triclinic C15H10F3N5O2 [P-1]; r2SCAN+rVV10; distance to the next valence band: 0.15 eV
trigonal cesium lead scandium chloride (CsPbScCl6) [P312]; r2SCAN+rVV10; distance to the next valence band: 0.69 eV
triclinic C16H11AgN4O3 [P-1]; r2SCAN+rVV10; distance to the next valence band: 0.27 eV
Cs2TlCa2F7 [I4/mmm]; r²SCAN; distance to the next valence band: 0.58 eV
tetragonal lead carbonate bromide [P4/mbm]; r²SCAN; distance to the next valence band: 0.00 eV
orthorhombic RhSbS3 [Pnma]; r²SCAN; distance to the next valence band: 0.24 eV
trigonal strontium zinc bismuth hydride (SrZnBiH) [P3m1]; r²SCAN; distance to the next valence band: 0.00 eV
orthorhombic barium metatantalate [Pbam]; r²SCAN; distance to the next valence band: 0.00 eV
monoclinic C11H12N4 [C2/c]; r2SCAN+rVV10; distance to the next valence band: 0.04 eV
Sm5DyN6 [C2/m]; r²SCAN; distance to the next valence band: 0.00 eV
rhombohedral ZnCdAsI [R3m]; r2SCAN+rVV10; distance to the next valence band: 0.00 eV
tetragonal VLi2PN4 [I-4]; r²SCAN; distance to the next valence band: 0.49 eV
GaC4N2H4Cl3 [C2/c]; r2SCAN+rVV10; distance to the next valence band: 0.00 eV
KBa4Sb3O [I4/mcm]; r2SCAN+rVV10; distance to the next valence band: 0.00 eV
cubic lithium lead iodide (Li6PbI8) [Fm-3m]; r2SCAN+rVV10; distance to the next valence band: 0.56 eV
triclinic C9H10O4 [P1]; r2SCAN+rVV10; distance to the next valence band: 0.97 eV
triclinic C30H24Cl2N8O2 [P-1]; r2SCAN+rVV10; distance to the next valence band: 0.00 eV
orthorhombic LiInC2N4 [Pbcn]; r²SCAN; distance to the next valence band: 0.00 eV
rhombohedral ZrTl3Sb3S8 [R-3m]; r2SCAN+rVV10; distance to the next valence band: 0.02 eV
Cs4Rb3NaCl8 [R-3m]; r2SCAN+rVV10; distance to the next valence band: 0.00 eV
trigonal rubidium indium tin fluoride (RbInSnF6) [P312]; r²SCAN; distance to the next valence band: 2.78 eV
monoclinic C10H13NO [P21]; r2SCAN+rVV10; distance to the next valence band: 0.00 eV
tetragonal K4OBr2 [I4/mmm]; r2SCAN+rVV10; distance to the next valence band: 0.00 eV
rhombohedral rubidium silver iridium chloride (RbAg2IrCl6) [R-3]; r2SCAN+rVV10; distance to the next valence band: 0.00 eV
triclinic C12H9F3N2Si [P-1]; r2SCAN+rVV10; distance to the next valence band: 0.32 eV
Tl4Si5O12 [C2/c]; r²SCAN; distance to the next valence band: 0.06 eV
trigonal DyTl3As2O6 [P-3m1]; r²SCAN; distance to the next valence band: 0.04 eV
monoclinic C10H4I2 [P21/c]; r2SCAN+rVV10; distance to the next valence band: 0.00 eV
hexagonal potassium sodium beryllium hydride (KNaBeH4) [P63]; r²SCAN; distance to the next valence band: 0.00 eV
monoclinic zirconium(IV) oxide [P21/c]; r²SCAN; distance to the next valence band: 0.13 eV
Rb5InBr6 [C2/m]; r2SCAN+rVV10; distance to the next valence band: 1.26 eV
RbTaTeO6 [Imma]; r²SCAN; distance to the next valence band: 0.00 eV